La4Pt2Pd6Al7Ni [Amm2, #38], intermediate defect pair
functional: r2SCAN+SOC
density of states within about 0.4 eV of the Fermi energy: 0.672 states/eV per atom

ordered BaZr0.5Ti0.5N2 [P4mm, #99], neutral Zr-on-Ba antisite (14-fold site), cell size N_atoms = 32
functional: PBEsol
remark: doubtful: the moment doesn't fit the electron count, so bands are partly filled on this k-mesh
total magnetic moment per cell: 0.547 Bohr magnetons
max. atomic spin moment m_s: 0.061 Bohr magnetons